Calculated properties

Si dangling bond (backed by two Si and one Ge) with added SH near the interface of HfO2/SiO2 on Si0.75Ge0.25(001) strained to Si, 0.5 Å into Si0.75Ge0.25 from interface 1 (top (001) face of Si0.75Ge0.25, in contact with SiO2); HSE06 (remark: one site in one model; the site was built around H, so may be tight; a lower structure may be missing; its depth differs with its charge; not checked against measurements); passivation reaction energy (negative if exothermic) exchanging atoms with orthorhombic S8 and H2 molecules (Fermi level at mid-gap of Si0.75Ge0.25) -1.84 eV; passivation energy ΔE_pass with H2S as precursor and 1/2 H2 as by-product (negative = exothermic), EF at midgap of Si0.75Ge0.25 -1.41 eV
Si4O5N2 on Si(001), Si dangling bond (backed by three Si, a centre of the Pb family) with added SH near the interface, 0.9 Å into the Si from interface 1; HISS (remark: one site in one model; the site was built around H, so may be tight; a lower structure may be missing; not checked against measurements); passivation reaction energy (negative if exothermic) exchanging atoms with orthorhombic S8 and H2 molecules (Fermi level at mid-gap of Si) 0.12 eV; passivation energy with H2S, releasing 1/2 H2 (negative if exothermic, Fermi level at Si midgap) 0.62 eV
SiO2 on Si0.75Ge0.25(001) with the in-plane lattice parameter of the Si0.75Ge0.25 fixed to that of Si, Si dangling bond (backed by two Si and one Ge, a model of the Pb1 centre) with added SH near the interface, in the Si0.75Ge0.25, 1.0 Å away from interface 1; r2SCAN (remark: one site in one model; the site was built around H, so may be tight; a lower structure may be missing; the passivant also bonds to other atoms; its depth differs with its charge; not checked against measurements); passivation reaction energy (negative if exothermic) exchanging atoms with orthorhombic S8 and H2 molecules (Fermi level at mid-gap of Si0.75Ge0.25) -0.88 eV; passivation energy ΔE_pass with H2S as precursor and 1/2 H2 as by-product (negative = exothermic), EF at midgap of Si0.75Ge0.25 -0.60 eV
C dangling bond (backed by three C, a C on a Si site of the top layer) with added SH near the interface of SiO2 on the polar faces of 4H-SiC (model 4), d = 1.1 Å into 4H-SiC, interface 1: SiO2/Si-face 4H-SiC(0001); r2SCAN (remark: one site in one model; the site was built around H, so may be tight; a lower structure may be missing; its depth differs with its charge; not checked against measurements); passivation reaction energy (negative if exothermic) exchanging atoms with orthorhombic S8 and H2 molecules (Fermi level at mid-gap of 4H-SiC) -0.43 eV; passivation energy using H2S, liberating 1/2 H2, negative when exothermic, with EF at gap centre of 4H-SiC -0.15 eV
Si dangling bond (backed by one Ge, one O and one Si) with added SH near the interface of HfO2/SiO2 on Si0.5Ge0.5(001) strained to Si, 0.6 Å into Si0.5Ge0.5 from interface 1 (top (001) face of Si0.5Ge0.5, in contact with SiO2); HISS (remark: one site in one model; the site was built around H, so may be tight; a lower structure may be missing; not checked against measurements); passivation reaction energy (negative if exothermic) exchanging atoms with orthorhombic S8 and H2 molecules (Fermi level at mid-gap of Si0.5Ge0.5) -1.59 eV; passivation energy ΔE_pass with H2S as precursor and 1/2 H2 as by-product (negative = exothermic), EF at midgap of Si0.5Ge0.5 -1.09 eV